Calculated properties

Crystal & Symmetry & Case & Theory & Remark & Result \\
\hline
cristobalite-like germanium diselenide & I$\bar{4}$2d, #122 & Mn interstitial defect & r2SCAN+rVV10 & - & Mn–Se nearest-neighbour bond length for charge +2 2.55 Å; Mn–Se nearest-neighbour bond length for charge 0 2.49 Å; Mn–Se nearest-neighbour bond length for charge -2 2.48 Å; Mn–Se nearest-neighbour bond length for charge -3 2.45 Å \\
disilicon dinitride oxide & Cmc2$_1$, #36 & pair made of an Al-for-Si substitution and an O-on-N antisite defect, charge -1, spin 1/2, about C1 symmetry, nucleus: O with 2 Si at 1.62 to 1.63 Å, 3.54 Å from the atom with the most spin & DD-PBE0 on HSE06 geometries & this charge is never the stable one & ¹⁷O hyperfine coupling (A$_{xx}$ + A$_{yy}$ + A$_{zz}$)/3 -7.11 MHz; axial component of the ¹⁷O hyperfine tensor, (A∥ − A$_{iso}$)/2 -1.38 MHz; C$_Q$(¹⁷O) -5.49 MHz; Voronoi atomic spin population ρ 0.037 electrons \\
amorphous Al2O3 on β-Ga2O3(-201) & - & Al atom (bonded to 5 O at 1.80 to 1.90 Å; 3.4 Å from the defect's centre; 4.0 Å into the amorphous Al2O3 from the interface) at an O vacancy (charge 0; 1.9 Å into the amorphous Al2O3 from the interface) in a stack & PBEsol ΔSCF on HSE06 geometries & atoms' shifts narrowly missed their lab check; one small model of the interface; the glass has partly ordered; the frozen core made Al's shifts 12% off in test molecules & Al 2p core-electron binding energy shift (ΔCEBE), zeroed at the interior average of the amorphous Al$_2$O$_3$ film without the defect -0.36 eV; initial-state part of ΔE$_B$(Al 2p) w.r.t. the mean E$_B$ of interior sites in amorphous Al$_2$O$_3$ with the defect absent -0.25 eV; screening contribution to the Al 2p binding-energy shift with respect to the average inside the a-Al$_2$O$_3$ without the defect -0.11 eV \\
4H-silicon carbide & - & pair made of a N-for-C substitution and a S-for-C substitution, 4H, Q = +1, C–Si bonds of 1.88–1.90 Å (4 bonds) at one C site and 1.89 Å (4 bonds) at the other & DFT (r2SCAN) & such values missed their lab check & initial-state C 1s BE shift vs. the perfect crystal (avg. of 2 atoms, 2.6 Å from defect center) 0.62 eV; ΔE$_B$(C 1s) w.r.t. perfect bulk (initial-state approx., 1 atom, 2.8 Å from defect center) 0.35 eV; initial-state C 1s BE shift vs. the perfect crystal (avg. of 2 atoms, 4.0 Å from defect center) 0.34 eV; ΔE$_B$(C 1s) w.r.t. perfect bulk (initial-state approx., 1 atom, 4.1 Å from defect center) 0.60 eV; ΔE$_B$(C 1s) w.r.t. perfect bulk (initial-state approx., 1 atom, 4.5 Å from defect center) 0.23 eV \\
HfZrO4 & Pc & W on Hf's site, polar orthorhombic phase, Hf and Zr in alternate (001) planes, charge -1, spin 3/2, about C1 symmetry, nucleus: O with 1 Hf at 2.03 Å and 2 Zr at 2.03 to 2.14 Å, 2.8 Å from the atom with the most spin & hybrid DFT (HSE06) & - & ¹⁷O hyperfine coupling (A$_{xx}$ + A$_{yy}$ + A$_{zz}$)/3 -9.98 MHz; axial component of the ¹⁷O hyperfine tensor, (A∥ − A$_{iso}$)/2 -0.99 MHz; Voronoi atomic spin population ρ 0.040 electrons; s-projected spin magnetization within the atom's PAW sphere 0.003 electrons; local p-channel spin population (PAW-sphere projection) 0.010 electrons \\
cubic boron arsenide & - & Sr-for-B substitution & hybrid DFT (HSE06) & not checked against measurements & acceptor ionization energy (0/−1) 0.92 eV; (0/−1) acceptor level below the conduction band 0.91 eV \\
surface reaction cyclo[CH$_2$CH$_2$CH$_2$CH$_2$CH$_2$]ad → cyclo[CH$_2$CH$_2$CH$_2$CH$_2$CH]ad + Had on Al/Cu-terminated θ-CuAl$_2$(101) & - & - & r2SCAN+rVV10//rev-vdW-DF2 & not checked against measurements & reaction energy for separately adsorbed reactants and products -0.04 eV \\
OH-terminated m-HfO$_2$($\bar{1}$11) (terminal OH: 2.3 nm⁻², bridging OH: 2.3 nm⁻²) & - & N atom (in C12H29N3Ta; bonded to 2 C and Ta, and to Hf of the surface) of the adsorbed product of the step O-H* + Ta(NtBu)(NEt2)3 → O-Ta(NtBu)(NEt2)2* + HNEt2, at a coverage of 0.76/nm² & HSE06 ΔSCF on r2SCAN+rVV10 geometries & not checked against measurements; the product may have lower forms & N 1s CLS vs. N bonded to 2 C and Ta in the free Ta(NtBu)(NEt2)3 molecule 0.21 eV \\